Calculated properties

With HSE, we obtain for the (010) surface of Li2MnSiO4 (space group Pmn21) (ending in Li2O2 over MnSiO, from the bulk band edges) an EA of 1.1 eV.
Calculations on the (20-1) surface of Si2SeS3 (space group Cm) (ending in S over S and 2 Si, from the bulk band edges) with r2SCAN+rVV10 yield an EA of 3.6 eV.
With r²SCAN, we obtain for the (1 1 0) surface plane of Hf7O16Zr (space group P1) (terminated by 4 O, with 2 O and HfZr beneath, from the bulk band edges) an EA of 1.5 eV.
With HSE, we obtain for the (1 0 0) surface plane of La5Li5N12Si4 (space group P-4b2) (Si-terminated, with LiN beneath, from the bulk band edges) an EA of 1.3 eV.
Calculations on the (1 0 1) surface plane of double perovskite CrMn2O6Sb (O-terminated, with O, O and Mn2CrSb beneath, from the bulk band edges) with HSE yield an EA of 3.2 eV.
Experiment gives N4Si3 (amorphous) an electron affinity of 2.1 eV. Calculations on the (1 1 1) surface plane of gamma-N4Si3 (space group Fd-3m) (terminated by a half-occupied layer of Si, with Si and 4 N beneath, from the bulk band edges) with HSE yield an EA of 1.6 eV.
With r2SCAN+rVV10, we obtain for the (1 0 2) surface plane of Cd2MgTe4Zn (space group I-4) (Te-terminated, with MgCd2ZnTe3 beneath, from the bulk band edges) an EA of 3.9 eV.
Calculations on the (10-11) surface of Ba2CaTe3 (space group P-3m1) (ending in half a plane of Te over Ba, Te and Ca, from the bulk band edges) with HSE yield an EA of 2.9 eV.